InSc2GaAl2N6 (Cm)
functional: r2SCAN
remark: doubtful: it includes the strain energy of another functional's geometry
energy of mixing ΔE_mix (reference states: InGa3Al2N6 and InSc3Al2N6, both in space group Cm): 24.39 meV atom⁻¹